Compound; Symmetry; System; Method; Remark; Result
Y₂Co₃Si₆; No. 164; -; DFT-r2SCAN; -; volume per atom 15.1 Å3/atom
bismuth triselenide; No. 150; -; vdW-DF3-opt2; -; net magnetization 0.00 μB per atom
Lu2HfS5; P-1; -; an optimally tuned hybrid (PBE-based); -; "tuned SR EXX fraction 32.0 %; WF spread Ω for the orbital used to tune the hybrid 2.28 Å²"
Nd₃MgAlS₇; No. 173; -; DD-r²SCANH; 4f levels left out; computed Eg 3.89 eV
Li₆ZnSi₃Te₂Se₈; No. 5; -; r²SCAN+rVV10; -; E_f -0.91 eV per atom
boric oxide; No. 167; -; a learned potential, on slabs that it relaxed and DFT didn't; -; "weighted surface energy ⟨γ⟩ from the Wulff construction (slabs optimised with an ML potential, not with DFT) 0.25 J/m²; area fraction of the dominant facet family in the Wulff shape (MLIP-relaxed slabs, no DFT relaxation) 64 %; equilibrium morphology flatness from MLFF-optimised slabs without DFT re-optimisation 3.58; Wulff shape elongation (MLIP-relaxed slabs, no DFT relaxation) 1; Wulff particle sphericity Ψ (surface slabs relaxed by a machine-learning force field, not DFT) 0.69"
NaSr3GaAs2Te2; P21/c; -; r²SCAN+rVV10; -; "crystal density 4.64 g/cm3; decomposition energy ΔEd (compound minus competing phases) 28 meV per atom; cohesive energy per atom 3.71 eV per atom"
CoRu₂Zn; No. 187; -; DFT-r2SCAN; -; volume per atom 12.9 Å3/atom
GaSnF7; P21; -; DD-r²SCANH with spin-orbit coupling; -; computed Eg 8.93 eV
Ca₃Ni₂O₆; No. 167; -; r²SCAN+U+rVV10; -; volume per atom 11.1 Å3/atom
PdAu₂; No. 71; (031) face; DFT-r2SCAN; -; E_surf 1.15 J/m²
Ca2HfTiO6; P21/m; neutral O vacancy; DFT-r2SCAN; unsure; total magnetic moment difference (cell with one vacancy minus perfect cell) 0.00 μ_B